Ba2PtCu (Amm2) by r²SCAN -> density 7.20 g/cc, E_hull (compound itself excluded from the hull) 75 meV atom⁻¹, cohesive energy 3.88 eV per atom, density of states at the Fermi level 0.64 per eV per atom
Y5Te2 (C2/c) by r²SCAN -> density 5.33 g/cc, E_hull (compound itself excluded from the hull) 93 meV atom⁻¹, cohesive energy 4.40 eV per atom
Mg2HfSn(SO4)6 (R3) by r²SCAN -> density 3.27 g/cc, E_hull (compound itself excluded from the hull) -6 meV atom⁻¹, cohesive energy 4.83 eV per atom
Fe8Co2Si (R-3m) by r²SCAN -> density 7.90 g/cc, E_hull (compound itself excluded from the hull) 16 meV atom⁻¹, cohesive energy 4.84 eV per atom, density of states at the Fermi level 0.51 per eV per atom
Er3GaS6 (Pnnm) by r²SCAN -> density 6.39 g/cc, E_hull (compound itself excluded from the hull) 45 meV atom⁻¹ [lab value: Er3GaS6 (orthorhombic, Cmc21): density 5.83 g/cm³ (X-ray density)]
Ag3PSe4 (Pmn21) by r2SCAN+rVV10 -> density 5.86 g/cc, E_hull (compound itself excluded from the hull) 15 meV atom⁻¹, cohesive energy 3.12 eV per atom
La3Nb8O24 (Pmm2) by r²SCAN -> density 5.24 g/cc, E_hull (compound itself excluded from the hull) 12 meV atom⁻¹, cohesive energy 6.90 eV per atom, density of states at the Fermi level 0.09 per eV per atom
Pt2Ag3 (R-3m) by r2SCAN+rVV10 -> density 14.84 g/cc, E_hull (compound itself excluded from the hull) 1 meV atom⁻¹, cohesive energy 4.38 eV per atom, density of states at the Fermi level 0.36 per eV per atom